First-principles data

Calculations on sodium cadmium aluminum fluoride (NaCd2AlF8) (Cmmm, #65) with DFT-r2SCAN yield a c-axis electron effective mass of 0.52 mₑ, an effective mass of electrons along the crystallographic a axis of 0.55 mₑ and a b-axis electron effective mass of 0.61 mₑ.
Calculations on strontium bismuth titanium oxide (SrBi7Ti6O24) (P1, #1) with DFT-r2SCAN yield an effective electron mass at 13° to the a* axis of 1.4 mₑ and an electron effective mass at 13° from the b axis of 2.5 mₑ.
With r2SCAN+rVV10, we obtain for BF2H2N (Cmc21, #36) an effective mass of electrons along the crystallographic a axis of 0.54 mₑ, a b-axis electron effective mass of 0.61 mₑ and a c-axis electron effective mass of 0.73 mₑ.
With r2SCAN+rVV10, we obtain for rubidium lithium iridium chloride (RbLiIrCl6) (P312, #149) an in-plane electron effective mass m*_ab of 12 mₑ and a c-axis electron effective mass of 16 mₑ.
With r2SCAN+rVV10, we obtain for strontium scandium gallium telluride (Sr2ScGaTe5) (Cmc21, #36) an effective mass of electrons along the crystallographic a axis of 0.17 mₑ and a c-axis electron effective mass of 0.32 mₑ.
With r2SCAN+U+rVV10, we obtain for manganese iron iodide (Mn2FeI6) (C2/m, #12) an electron effective mass along a direction 17° from [10−1] of 5.6 mₑ, a b-axis electron effective mass of 8.2 mₑ and an electron effective mass along a direction 14° from [101] of 38 mₑ.
With DFT-r2SCAN, we obtain for KZnBr3·2H2O (P21/c, #14) an effective electron mass at 19° to the a* axis of 0.36 mₑ, an effective mass of electrons at an angle of 19° to the crystallographic c axis of 0.43 mₑ and a b-axis electron effective mass of 0.44 mₑ.
With r2SCAN+rVV10, we obtain for GdNO4 (Aem2, #39) a b-axis electron effective mass of 2.5 mₑ, a c-axis electron effective mass of 4.4 mₑ and an effective mass of electrons along the crystallographic a axis of 10 mₑ.
Calculations on C16H12BrNO2 (P-1) with r2SCAN+rVV10 yield an electron effective mass m_e* at 21° from a of 2.5 mₑ, an electron effective mass along a direction 9° from [1−11] of 3.8 mₑ and an electron effective mass along a direction 2° from [1−1−1] of 13 mₑ.
Calculations on PbMg3(CO3)4 (R32) with DFT-r2SCAN yield an in-plane electron effective mass m*_ab of 2.8 mₑ and a c-axis electron effective mass of 4.9 mₑ.
Calculations on Cl4CrCs2F2 (C2/m, #12) with r2SCAN+U+rVV10 yield an effective mass of electrons at an angle of 7° to the crystallographic c axis of 5.1 mₑ, an effective electron mass at 7° to the a* axis of 13 mₑ and a b-axis electron effective mass of 32 mₑ.
Calculations on I2Te2U (C2/m, #12) with r2SCAN+rVV10 yield an electron effective mass along a direction 7° from [101] of 3.9 mₑ, an electron effective mass along a direction 6° from [10−1] of 12 mₑ and a b-axis electron effective mass of 46 mₑ.
With DFT-r2SCAN, we obtain for Cs4RbK3F8 (R-3m) an in-plane electron effective mass m*_ab of 0.46 mₑ and a c-axis electron effective mass of 0.56 mₑ.
Calculations on GeORb2SSe (C2/m, #12) with r2SCAN+rVV10 yield an effective mass of electrons at an angle of 13° to the crystallographic c axis of 0.29 mₑ, an effective electron mass at 13° to the a* axis of 0.43 mₑ and a b-axis electron effective mass of 0.67 mₑ.
Calculations on O8P2V3 (P21/c, #14) with r2SCAN+U yield an electron effective mass along a direction 8° from [10−1] of 0.56 mₑ, a b-axis electron effective mass of 0.57 mₑ and an electron effective mass along a direction 21° from [101] of 0.61 mₑ.
With r2SCAN+rVV10, we obtain for calcium iodide (CaI2) (P-3m1, #164) an in-plane electron effective mass m*_ab of 0.56 mₑ and a c-axis electron effective mass of 2.9 mₑ.
With r2SCAN+rVV10, we obtain for Ag3Br2Cl (P3m1, #156) an in-plane electron effective mass m*_ab of 0.27 mₑ and a c-axis electron effective mass of 0.28 mₑ.
Calculations on Li3CrO4 (Pc) with r2SCAN+U yield an effective electron mass at 12° to the a* axis of 5.7 mₑ and an effective mass of electrons at an angle of 12° to the crystallographic c axis of 7.4 mₑ.
With r2SCAN+rVV10, we obtain for C7H3Cl2NO4 (P-1, #2) an electron effective mass at 5° from the b axis of 1.7 mₑ, an effective mass of electrons at an angle of 10° to the crystallographic c axis of 15 mₑ and an effective electron mass at 9° to the a* axis of 18 mₑ.
Calculations on C9H8F7NSi (P-1, #2) with r2SCAN+rVV10 yield an electron effective mass m_e* at 4° from a of 4.1 mₑ, an electron effective mass along a direction 8° from [1−1−1] of 9.7 mₑ and an electron effective mass along a direction 12° from [01−1] of 46 mₑ.
Calculations on HgTcO4F (C2/m) with r2SCAN+rVV10 yield an effective mass of electrons normal to the (100) plane of 0.84 mₑ, a c-axis electron effective mass of 3.6 mₑ and a b-axis electron effective mass of 4.1 mₑ.
With DFT-r2SCAN, we obtain for C6CaN6O6Ra2 (R-3, #148) an in-plane electron effective mass m*_ab of 3.8 mₑ and a c-axis electron effective mass of 4.4 mₑ.
Calculations on yttrium magnesium indium telluride (YMgInTe3) (Cmcm, #63) with r2SCAN+rVV10 yield a b-axis electron effective mass of 0.43 mₑ, an effective mass of electrons along the crystallographic a axis of 0.45 mₑ and a c-axis electron effective mass of 2.6 mₑ.
With r2SCAN+rVV10, we obtain for Br2HfI2 (P2/c, #13) a c-axis electron effective mass of 1.5 mₑ, an effective mass of electrons normal to the (100) plane of 5.5 mₑ and a b-axis electron effective mass of 8.4 mₑ.
With r2SCAN+rVV10, we obtain for CdZnSe2 (Cm) an effective mass of electrons at an angle of 36° to the crystallographic c axis of 0.12 mₑ, a b-axis electron effective mass of 0.12 mₑ and an effective electron mass at 36° to the a* axis of 0.12 mₑ.
Calculations on AsCa3Sb (Cmce, #64) with r2SCAN+rVV10 yield an effective mass of electrons along the crystallographic a axis of 0.15 mₑ, a c-axis electron effective mass of 0.27 mₑ and a b-axis electron effective mass of 0.33 mₑ.
Calculations on AmBrCl2 (Pm) with r2SCAN+rVV10 yield a b-axis electron effective mass of 14 mₑ, an electron effective mass along a direction 10° from [101] of 32 mₑ and an electron effective mass along a direction 9° from [10−1] of 45 mₑ.
Calculations on F4LiO2Re (P-421m, #113) with r2SCAN+rVV10 yield an in-plane electron effective mass m*_ab of 12 mₑ.
Calculations on ZnZr2F11 (C2/c) with DFT-r2SCAN yield an electron effective mass m_e* at 2° from a of 30 mₑ.
With DFT-r2SCAN, we obtain for AsCr2Na2S6 (C2/m, #12) an effective electron mass at 5° to the a* axis of 1.9 mₑ, an effective mass of electrons at an angle of 5° to the crystallographic c axis of 2.6 mₑ and a b-axis electron effective mass of 2.7 mₑ.
With r2SCAN+rVV10, we obtain for GeSeTe3Zr (Cmc21, #36) an effective mass of electrons along the crystallographic a axis of 0.41 mₑ, a c-axis electron effective mass of 0.51 mₑ and a b-axis electron effective mass of 0.87 mₑ.
Calculations on O14P4Sn3 (P21/c, #14) with DFT-r2SCAN yield an electron effective mass m_e* at 5° from a of 1.5 mₑ, a b-axis electron effective mass of 5.3 mₑ and an electron effective mass in a direction tilted 5 degrees from the perpendicular to the ab plane of 7.6 mₑ.